{"compound": "SiO2(101) (α-cristobalite, 4.9 NH2/nm²)", "system": "band of the symmetric Si-C stretch of CH3 bonded to Si (mixed with the bend of NH bonded to two Si; one mode per cell) at the reacting site after the step N-H* + SiMe3(NMe2) → N-SiMe3* + HNMe2, 1.6 nm² supercell", "method": "r²SCAN+rVV10", "remark": "such values missed their lab check in r2SCAN+rVV10; one of several forms of this termination; the product may have lower forms; less sure, as it couples to atoms that were held", "ν̃_harm [1/cm]": 611, "harmonic frequency ω of the deuterated analog (D for H) [1/cm]": 542}
{"compound": "InGaZnO4 (IGZO)", "space_group": "P2/m, No. 10", "system": "N at an interstitial site (N_i), no cation disorder, net spin moment per supercell 0 μB in charge state +3 and 1 μB in charge state +2", "method": "DD-r²SCAN", "remark": "an unsure charge correction; such values missed their lab check", "photon energy of vertical emission on electron capture at charge +3, if radiative [eV]": 1.18, "E_opt (vertical), hole photoionization to the valence band from charge +3 [eV]": 2.91}